monoclinic lithium lutetium tantalum oxide (LiLu2TaO6) in P2_1/c was studied in MACE-MPA-0 (machine-learned potential), where its G_Hill equals 61.13 GPa, its polycrystalline Young's modulus (Hill) equals 151.9 GPa, its isotropic Poisson ratio (VRH) equals 0.242, its longitudinal wave velocity of the polycrystalline aggregate equals 4.534 km s⁻¹, its aggregate shear-wave velocity VS equals 2.644 km s⁻¹ and its Debye temperature (elastic) equals 381.0 K.
orthorhombic scandium aluminum nitride (Sc3AlN4) in Cmmm was studied in GGA-PBEsol, where its G_Hill equals 159.8 GPa, its polycrystalline Young's modulus (Hill) equals 385.9 GPa, its isotropic Poisson ratio (VRH) equals 0.207, its longitudinal wave velocity of the polycrystalline aggregate equals 10.04 km s⁻¹, its aggregate shear-wave velocity VS equals 6.101 km s⁻¹ and its Debye temperature (elastic) equals 915.5 K.
Within rev-vdW-DF2, rhombohedral Ge2Sb2Se5 in R3m is found to have a G_Hill of 14.03 GPa, a polycrystalline Young's modulus (Hill) of 37.14 GPa, a C11 of 71.23 GPa, a C12 of 29.54 GPa, a C13 of 20.96 GPa and a C33 of 43.55 GPa.
Within MACE-MPA-0 (machine-learned potential), tetragonal Al4GeSb2Te in I-42m is found to have a G_Hill of 23.86 GPa, a polycrystalline Young's modulus (Hill) of 62.15 GPa, a C11 of 73.87 GPa, a C12 of 41.91 GPa, a C13 of 41.52 GPa and a C33 of 73.98 GPa.
CuGeAsTe in R3m was studied in PET-OMAD-S (machine-learned potential), where its G_Hill equals 16.58 GPa, its polycrystalline Young's modulus (Hill) equals 45.59 GPa, its C11 equals 81.37 GPa, its C12 equals 57.83 GPa, its C13 equals 41.89 GPa and its C33 equals 101.2 GPa.
Within PET-OMat-S (machine-learned potential), rhombohedral lanthanum zinc palladium oxide (La2ZnPdO6) in R-3 is found to have a G_Hill of 50.47 GPa, a polycrystalline Young's modulus (Hill) of 135.7 GPa, a C11 of 225.0 GPa, a C12 of 132.8 GPa, a C13 of 97.59 GPa and a C33 of 205.9 GPa.
Within PET-OMat-S+D3(BJ) (machine-learned potential), rhombohedral NbAu3S3Te in R3m is found to have a G_Hill of 17.38 GPa, a polycrystalline Young's modulus (Hill) of 44.82 GPa, a C11 of 60.64 GPa, a C12 of 22.79 GPa, a C13 of 27.23 GPa and a C33 of 45.56 GPa.
Within MACE-MPA-0 (machine-learned potential), cubic Zr-Ru-Fe-Sn compound ZrRuFeSn in F-43m is found to have a G_Hill of 86.17 GPa, a polycrystalline Young's modulus (Hill) of 222.8 GPa, a C11 of 260.0 GPa, a C12 of 138.8 GPa, a C44 of 109.1 GPa and an isotropic Poisson ratio (VRH) of 0.293.